Task: estimate the PBEsol ΔSCF on r2SCAN+rVV10 geometries result for a C atom (bonded to N and 3 C; one of 2 alike) of intact adsorbed SiH2(NHtBu)2 on dried amorphous SiO2, with strained, exposed Si and 1.4 free OH per nm² (coverage 0.69 per nm²) (remark: not checked against measurements; one small patch, and a learned potential made the glass; the surface is metastable, as it has a lower form).
Answer: core-level C 1s binding-energy shift (relative to C bonded to N and 3 C in gaseous SiH2(NHtBu)2) 0.96 eV

Task: estimate the r2SCAN ΔSCF on r2SCAN+rVV10 geometries result for a C atom (in a molecule with no bond to the surface; bonded to 3 H and C) of intact adsorbed acetic acid on amorphous Si₃N₄ surface with 4.3 NH₂ and 4.3 NH groups per nm² (adsorbate coverage of 0.86 per nm²) (remark: not checked against measurements; one small patch, and a learned potential made the glass; the surface is metastable, as it has a lower form).
Answer: C 1s core-level shift (CLS) from the line of C with bonds to 3 H and to C in gas-phase AcOH -2.13 eV, C 1s BE shift due to initial-state effects (ref. C bound to 3 H and C in AcOH vapour) -0.75 eV and relaxation contribution to the C 1s chemical shift, referenced to carbon bonded to 3 H and one C in the free AcOH molecule -1.38 eV

Q: What does r2SCAN ΔSCF on r2SCAN+rVV10 geometries give for a C atom (bonded to 2 H, N and C; one of 2 alike) of intact adsorbed SiH3(NEt2) on am-HfO₂ with a surface OH concentration of 6.7 per nm² (adsorbate coverage of 0.84 per nm²) (remark: not checked against measurements; one small patch, and a learned potential made the glass)?
A: The core-level C 1s binding-energy shift (relative to C bonded to 2 H, N and C in gaseous SiH3(NEt2)) is -1.00 eV, the initial-state part of the C 1s shift (relative to C bonded to 2 H, N and C in gaseous SiH3(NEt2)) is 0.23 eV and the final-state (screening) part of the C 1s shift (relative to C bonded to 2 H, N and C in gaseous SiH3(NEt2)) is -1.23 eV.

Task: estimate the PBEsol ΔSCF on r2SCAN+rVV10 geometries result for a C atom (bonded to H, 2 C and Co; one of 5 alike) of intact adsorbed CoCp(CO)2 on am-Al₂O₃ with a surface OH concentration of 7.2 per nm² (adsorbate coverage of 0.90 per nm²) (remark: not checked against measurements; one small patch, and a learned potential made the glass; the surface is metastable, as it has a lower form).
Answer: core-level C 1s binding-energy shift (relative to C bonded to H, 2 C and Co in gaseous CoCp(CO)2) -0.17 eV

Q: What does RPBE ΔSCF on r2SCAN+rVV10 geometries give for a C atom (bonded to 3 H and N; one of 6 alike) of intact adsorbed Sb(NMe2)3 on bare Cu(111) (coverage 1.14 per nm²) (remark: not checked against measurements)?
A: The core-level C 1s binding-energy shift (relative to C bonded to 3 H and N in gaseous Sb(NMe2)3, after adding the adsorbate-free surface's work function) is -1.26 eV.

Q: What does PBEsol ΔSCF on r2SCAN+rVV10 geometries give for a C atom (bonded to 2 H, C and Zn; C-C 1.52 Å, C-Zn 1.95 Å) of intact adsorbed ZnEt2 on Ru(0001)-(2×2) with 0.25 ML of O in hcp sites (adsorbate coverage of 0.57 per nm²) (remark: not checked against measurements; at best metastable, as a reacted form is lower)?
A: The core-level C 1s binding-energy shift (relative to C bonded to 2 H, C and Zn in gaseous ZnEt2, after adding the adsorbate-free surface's work function) is -1.01 eV.

Task: estimate the r2SCAN ΔSCF on r2SCAN+rVV10 geometries result for a C atom (bonded to 3 H and Si; one of 3 alike) of intact adsorbed SiMe3(OMe) on pristine p(2×2)-reconstructed Si(100) with buckled dimers (adsorbate coverage of 0.85 per nm²) (remark: not checked against measurements; at best metastable, as a reacted form is lower).
Answer: core-level C 1s binding-energy shift relative to C bonded to 3 H and Si in gaseous SiMe3(OMe) -0.16 eV